Simulation summary

LiSbSe2 (P4/nmm), sheet, 1 layer
functional: HSE06
remark: doubtful: the step to a band edge, which was taken from another method's bands, may not hold here
electron affinity: 4.55 eV

AlSc4N5 (I4/m), (100) surface, 13.9 Å film
functional: HSE06
electron affinity: 2.68 eV

MgZnO$_{2}$ (010) surface (Cm), 6.6 Å thick
functional: HSE06@PBE
electron affinity: 3.40 eV

MgBi$_{2}$O$_{6}$ (100) surface (P4$_{2}$/mnm), 4.9 Å thick
functional: PBEsol
electron affinity: 6.98 eV